Task: estimate the r2SCAN meta-GGA result for substitutional germanium (Ge_Zn) with additional hydrogen near the a-HfO2/a-InGaZn4O7 heterointerface (at a depth of 2.3 Å in amorphous InGaZn4O7 from interface 1) (remark: one site in one model; binding against interstitial H probably comes from the glass's unlike sites, not an attraction; not checked against measurements).
Answer: binding energy (positive if bound) relative to interstitial H 5.8 Å into the amorphous InGaZn4O7 (Fermi level at mid-gap of amorphous InGaZn4O7) 0.67 eV